## rhombohedral HgZnSeS (R3m)
hybrid DFT (HSE06) results
calculated band-gap energy: 1.17 eV

## pyrite-type NiS2 (Pa-3), (100) surface
DFT (r2SCAN) results
surface formation energy: 0.53 J/m^2

## α-Mg2SiO4
hybrid DFT (HSE06) results
calculated band-gap energy: 6.70 eV
observed: band gap = 8.4 eV (forsterite, single crystal)

## tetragonal Li2CaGeO4 (I-42m), (001) surface
DFT (r2SCAN) results
surface formation energy: 0.94 J/m^2

## monoclinic Ag2GeTe3 (Cc)
DFT (r2SCAN) results
magnetization M: 0.00 Bohr magnetons per atom

## monoclinic GeSi2S6 (C2/c)
hybrid DFT (HSE06) results
calculated smallest direct gap: 2.80 eV

## monoclinic CoO2 (C2/m)
PBEsol+DMFT at 600 K with no U on the anions results
remark: as a metal, which may be false
light transmittance τ_v (metal film, thickness 10 nm, DMFT): 38 %
conductivity spectral weight from 0 to 0.5 eV in DMFT, normalised to its band-theory value: 87 %
fraction of incident solar energy absorbed by the flat metal surface in DMFT: 60 %
α(633 nm) from DMFT: 37.1 per μm
DMFT reflectance at 633 nm: 39 %
E_g (paramagnetic, DMFT optics): 0.0 eV

## monoclinic PbZrO4 (P2/c), temperature: 300, bands: hse06, doping: 18
Boltzmann transport at a constant relaxation time (r2SCAN's bands fitted to HSE06's, with spin-orbit coupling) results
thermopower at 300 K for hole doping of 10¹⁸ cm⁻³ within the constant scattering time approximation: 744 μV K⁻¹
hole conductivity effective mass at p = 10¹⁸ cm⁻³ and 300 K: 2.22 m0
N_v*K* (p = 10¹⁸ cm⁻³, T = 300 K): 5.6
p-type power factor maximised over carrier concentration at 300 K for a 10 fs scattering time: 32.1 μW/(cm K²)
maximum p-type power factor along the best axis at 300 K (τ = 10 fs): 52.5 μW/(cm K²)
p-type PF_best/PF_worst at 300 K and the optimal doping for the best axis: 3.3

## orthorhombic Tb2SnS5 (Pbam)
DFT (r2SCAN) results
ρ: 5.91 g/cm3
decomposition energy ΔE_d (compound minus competing phases): 8 meV/atom
observed: density = 6.002 g/cm³ (orthorhombic, from X-ray cell)

## tetragonal In4Se (I4/m)
HSE06+D3 results
calculated band-gap energy: 0.00 eV

## L21 Ru2FeSi, (111) surface
DFT-PBEsol results
surface formation energy: 2.93 J/m^2

## Fe3CoGa (R-3m)
DFT (r2SCAN) results
cell volume per atom: 11.8 Å³ per atom

## full-Heusler Ni2TiIn
revTPSS results
ρ: 8.48 g/cm3
density of states at the Fermi level: 0.89 per eV per atom

## monoclinic MgZn3O4 (Cm)
Boltzmann equation in the hybrid HSE06 results
coherence fraction κ_C/κ_L at 300 K (HSE06, BTE): 1.00 %
highest-to-lowest directional ratio of lattice thermal conductivity κ_l at 300 K obtained by solving the BTE with HSE06: 1.19
κ_L along the lowest-κ_L direction (HSE06, 300 K): 30.7 W/(m·K)
mean frequency-normalised phonon linewidth at 300 K from HSE06 Boltzmann transport: 0.90 %
mean phonon thermal conductivity at 300 K from Boltzmann transport with the HSE06 hybrid functional: 32.64 W/(m·K)

## YAlC (Cmcm)
rev-vdW-DF2 results
ΔH_f: -0.31 eV atom⁻¹

## tetragonal MgAl2SnAs4 (I-42m)
r2SCAN, on the structure from HSEsol, of the electrons alone, at long wavelengths results
refractive index n (r2SCAN): 2.984
birefringence Δn (r2SCAN): 0.053

## Dy4MgS7 (Cm)
r2SCAN+rVV10 results
ρ: 5.73 g/cm3
decomposition energy ΔE_d (compound minus competing phases): 24 meV/atom

## As2TeSe2 (C2/m)
DFT (r2SCAN) results
ΔH_f: -0.08 eV atom⁻¹

## Sc3Co2Ge3 (Cmcm)
DFT-PBEsol results
ΔH_f: -0.81 eV atom⁻¹

## monoclinic MgNi2W3O12 (P2/c)
r2SCAN+U results
cell volume per atom: 10.8 Å³ per atom

## GdFe2Ge2 (I4/mmm)
DFT (r2SCAN) results
cell volume per atom: 16.9 Å³ per atom

## Ba2SnTe3 (C2/m), temperature: 600, bands: hse06, carriers: electrons, doping: 19
strained cells' stresses (r2SCAN+rVV10) results
longitudinal modulus used as AMSET input: 59 GPa

## orthorhombic CaNiSi2 (Cmcm), spin-orbit: if heavy
DFT (r2SCAN) results
r2SCAN electron-phonon resistivity at 300 K in the lowest-resistivity direction, including any SOC correction: 14.21 μΩ-cm
r2SCAN electrical resistivity anisotropy ratio (max/min, including any SOC correction): 2.22
electrical resistivity due to phonon scattering at 77 K in the Ziman approximation, using r2SCAN with any correction for spin-orbit interaction: 2.53 μΩ-cm
(1/ρ)(dρ/dT) of the phonon-limited resistivity at 300 K in r2SCAN with any SOC correction: 0.380 % per K
r2SCAN Drude scattering time τ of electrons at 300 K, including any SOC correction: 10.2 fs
r²SCAN intraband plasma frequency with spin-orbit coupling correction, if any: 5.04 eV

## hexagonal Ru2B3 (P63/mmc)
DFT-PBEsol results
ρ_ph(300 K) along the most conductive axis: 4.45 μΩ-cm
electrical resistivity anisotropy ratio (max/min): 1.87
ρ_ph(77 K) from Ziman's resistivity formula: 0.36 μΩ-cm
phonon-limited TCR at 300 K: 0.461 % per K
electron momentum relaxation time at 300 K (Drude model): 40.2 fs
ħω_p (PBEsol): 4.81 eV